First-principles data

When the (100) surface of Ag2Se [P212121] (9.0 Å film) is calculated with HSEsol, the calculated direct band gap is 1.819 eV. In the lab, bulk Ag2Se (P212121) shows a band gap of 0.07 eV (approximate). When the v_Hf⁰ defect in TiHf2NbO8 [C2/m] (36-atom cell, chemical potentials of the pure elements) is calculated with SevenNet-l3i5 (machine-learned potential), the defect formation enthalpy ΔH_f is 7.22 eV. We ran PBEsol on PtNiSi [F-43m] and found that its mean density of states in a window of roughly ±0.2 eV centred on E_F is 0.505 states/eV per atom and its Fermi velocity averaged over the Fermi surface is 5.627 10⁵ m/s. When an atomically thin sheet of MoPI [P63mc] (1-layer) is calculated with PBE+D3(BJ) (remark: doubtful), the electron work function is 4.82 eV. We ran LAK on the (11-20) surface of GaAlP2 [R3m] (5.8 Å film) and found that its EA is 4.92 eV. We ran EAM (force field) on CoAl7(010) surface [C2/m] (4.3 Å thin film) and found that its surface energy is 1.48 J/m^2. We ran PBEsol on In3NAs2 [P3m1] and found that its mean density of states in a window of roughly ±0.2 eV centred on E_F is 0.132 states/eV per atom. We ran optB88-vdW on the v_W⁰ defect (site 2 of 2) in Ta3W4 [R3] (supercell of 35 atoms, under tungsten-rich conditions) (remark: doubtful: it includes the strain energy of another functional's geometry) and found that its defect formation enthalpy ΔH_f is 3.88 eV. We ran r2SCAN on Ag substituting for Cd (site 1 of 3) in BeCd3Zn2S6 [P3m1] (1 in 9) and found that its lattice parameter a is 3.874 Å, its c-axis length is 19.69 Å, its avg. dopant–NN distance (4 neighbors) is 2.474 Å and its atomic volume change ΔΩ/Ω_0 is -0.934 %. We ran PET-OMat-S (machine-learned potential) on the Sn_Al defect (next to 2 Co and 6 Ni) in CoNi2Al3 [P-3m1] (1/18 substitution) and found that its ΔE_sub is 1.62 eV. When Li2H2SO5 [P21] is calculated with RPBE (remark: doubtful: it includes the strain energy of another functional's geometry), the ΔE_f is -1.52 eV atom⁻¹. In experiments on it, the formation enthalpy is -411.57 kcal/mol (298 K). We ran r2SCAN on BaSrZr2O6 [R3m] and found that its calculated VBM–CBM gap is 3.83 eV. We ran LAK on an atomically thin sheet of GeSb2Te4 [R3m] (2 layers thick) (remark: doubtful) and found that its EA is 5.11 eV. We ran rVV10 on an atomically thin sheet of VCr2Se2Te4 [C2/m] (1-layer) and found that its electron work function is 5.12 eV. We ran PBE on TiPdCdZn [Pmm2] (remark: doubtful: it includes the strain energy of another functional's geometry) and found that its ΔE_f is -0.19 eV atom⁻¹. When rock-salt ScN(110) surface (6.3 Å thin film) is calculated with PET-OMat-S (machine-learned potential), the surface energy is 2.45 J/m^2.